Crystal  Symmetry  System  Functional  Remark  Result
otherwise hydrogen-terminated Si(111) surface  -  reaction CH3* + H* → CH4(g) (recombinative desorption) at two neighbouring top atoms (Si-CH3 and Ge-H), 1.15 nm² slab cell  transition-state theory on rev-vdW-DF2//r2SCAN+rVV10  r2SCAN+rVV10 missed its lab check on barriers; a state with two lone dangling bonds may have a lower, spin-polarized form  log10 of k in 1/s for the activated step at a temperature of 400 °C -5.5; log10 of k in 1/s for the activated step at a temperature of 600 °C -1.2; log10 of k in 1/s for the activated step at a temperature of 800 °C 1.5; log10 of k in 1/s for the activated step at a temperature of 1000 °C 3.4
InGaZnO4  No. 10  P atom occupying an O lattice site, Ga and Zn ordered in rows, charge +2, spin 1/2, on the O site with 2 Ga and 2 Zn at a mean 2.03 Å, about C1 symmetry, nucleus: Zn with 3 O at 1.83 to 1.99 Å and 1 P at 2.30 Å, 2.3 Å from the atom with the most spin  r2SCAN on HSE06 geometries  this charge is never the stable one  CQ(⁶⁷Zn) -43.4 MHz; spin-up minus spin-down electron count in the atom's Voronoi cell 0.116 electrons
an isolated pair of neutral Co and Ta atoms  -  lowest electronic state found, head-on collision, by centre-of-mass energy  scalar-relativistic Hartree-Fock  not checked against measurements; lacks spin-orbit coupling, which matters here  minimum approach distance at an energy of 3 eV 1.975 angstrom; minimum approach distance at an energy of 10 eV 1.618 angstrom; minimum approach distance at an energy of 30 eV 1.311 angstrom; minimum approach distance at an energy of 100 eV 1.054 angstrom
polar orthorhombic (Pca2_1) ZrO2, Gd on 6.25% of cation sites, Ga on 6.25% of cation sites, compensating O vacancies on 3.12% of O sites  -  unstressed, one Zr28Gd2Ga2O62 special quasi-random structure, single-domain, long axis labelled 1, positive 3 along the polarization relative to the fluorite parent phase  GGA-PBEsol  not checked against measurements  e31 -0.11 C/m²; e32 -2.08 C/m²; e15 0.19 C/m²; e24 0.89 C/m²
Zr segregant at the Ta-terminated Cu(111)/WC-type TaN(0001) coincidence interface  -  lowest-energy site, one solute atom per 0.66 nm², 4:3 surface unit cell match, twist angle 30°, TaN strain -0.6% and -0.6%  r²SCAN  an idealized interface, with no sites tried inside the TaN  shortest Zr-Cu distance from the solute 2.53 angstrom; shortest Zr-Ta distance from the solute 2.68 angstrom; Q_Bader(Zr solute) 1.34 e; magnetic moment of the Zr solute (Hirshfeld) 0.00 Bohr magnetons; Voronoi volume of the Zr solute 14.2 Å3
Al2O3(0001) (α phase, bare surface)  -  reaction AlCl3* + pyridine(g) → AlCl3(py)* (py = pyridine) at a top Al atom (originally bonded to 3 O), lateral cell area of 1.37 nm²  RPBE//r2SCAN+rVV10  not checked against measurements; a state may be metastable  ΔE of ligand uptake 1.92 eV
HfNiAl  No. 189  r2SCAN-optimized geometry  r2SCAN + spin-orbit coupling + Boltzmann transport with a constant mean free path  not checked against measurements  transverse orbital magnetoresistance Δρ/ρ at Bλ = 100 T nm (averaged over three axes) 1.2 %; transverse orbital magnetoresistance Δρ/ρ at Bλ = 1000 T nm (averaged over three axes) 34 %; longitudinal orbital magnetoresistance Δρ/ρ at Bℓ = 100 T nm, averaged over three axes 0.47 %; longitudinal orbital magnetoresistance Δρ/ρ at Bℓ = 1000 T nm, averaged over three axes 13 %
decomposition of adsorbed CH2C to adsorbed CHC and adsorbed H on silicon-terminated HfSi(210) (indexed with b < c < a)  -  -  rev-vdW-DF2  -  transition-state C–H bond length for the bond being broken 1.67 angstrom; TS imaginary mode frequency with a frozen slab (absolute value) 927 cm-1; q_ads(TS), net Bader charge -1.82 e; ZPE(TS) − ZPE(reactant state) -0.17 eV